[r2SCAN+rVV10] tetragonal tin monoxide (001) on cubic yttrium nitride (100): ideal work of separation (W_sep) = 0.41 J/m2, minimum atom–atom distance between film and substrate = 3.55 Å, interface dipole (ID) = 0.30 eV
[r2SCAN+rVV10] platinum(001)/potassium tantalate (110) stack (remark: this method failed a lab check: a work of adhesion's change between two substrates): separation work = 1.12 J/m2, min(W_sep, 2γ_metal) = 1.12 J/m2, equilibrium wetting angle θeq = 124 deg
[r2SCAN+rVV10] Au(001) on TiO2(101) (rutile structure) (remark: this method failed a lab check: a work of adhesion's change between two substrates): separation work = 0.74 J/m2, min(W_sep, 2γ_metal) = 0.74 J/m2, equilibrium wetting angle θeq = 118 deg; vs experimental value: Au on TiO2: work of adhesion 0.71 J/m² ((110) face, solid metal particles, ultrahigh vacuum, HRSEM particle shape)
[r2SCAN+rVV10] hexagonal tungsten mononitride (0001) on cubic FeNi3(111): ideal work of separation (W_sep) = 5.67 J/m2, minimum atom–atom distance between film and substrate = 2.38 Å, ΔΦ (WN relative to FeNi3) = 0.11 eV
[r2SCAN+rVV10] cubic lithium oxide (111) on orthorhombic magnesium niobate (100): ideal work of separation (W_sep) = 1.77 J/m2, minimum atom–atom distance between film and substrate = 1.82 Å, interface dipole (ID) = 0.02 eV
[r2SCAN+rVV10] Nb(110) on Ta-ended TaN(0001) (tungsten carbide structure) (remark: this method failed its lab check): separation work = 5.28 J/m2, min(W_sep, 2γ_metal) = 4.96 J/m2, equilibrium wetting angle θeq = 0 deg
[r2SCAN+rVV10] orthorhombic titanium monosilicide (110) on tetragonal Nb5Te4(100): ideal work of separation (W_sep) = 0.95 J/m2, minimum atom–atom distance between film and substrate = 2.47 Å, ΔΦ (TiSi relative to Nb5Te4) = 0.04 eV
[r2SCAN+rVV10] Cmcm TiSi2(010) on Fm-3m ErAs(100): ideal work of separation (W_sep) = 1.74 J/m2, minimum atom–atom distance between film and substrate = 2.56 Å, ΔΦ (TiSi2 relative to ErAs) = -0.39 eV
[r2SCAN+rVV10] hexagonal titanium silicon carbide (10-12) on cubic chromium(100): ideal work of separation (W_sep) = 3.41 J/m2, minimum atom–atom distance between film and substrate = 2.01 Å, ΔΦ (Ti3SiC2 relative to Cr) = 0.89 eV
[r2SCAN+rVV10] lead(001)/nickel monosilicide (011) stack: separation work = 1.45 J/m2, min(W_sep, 2γ_metal) = 0.93 J/m2, equilibrium wetting angle θeq = 0 deg, interlayer distance at the interface = 2.05 Å
[r2SCAN+rVV10] cubic YZn(110) on cubic Mg3NF3(100) (remark: this method failed a lab check: work of separation): ideal work of separation (W_sep) = 0.90 J/m2
[r2SCAN+rVV10] tetragonal copper dialuminide (110) on cubic indium arsenide (110) (remark: this method failed a lab check: work of separation): ideal work of separation (W_sep) = 1.13 J/m2